Computed values

According to PBEsol on rescaled r2SCAN geometries, a free-standing 3.95 nm thick (111) film of Rh (Fm-3m) (thickness of 18 atomic planes) (remark: this method missed its lab check on elements' work functions) has a work function of 5.29 eV.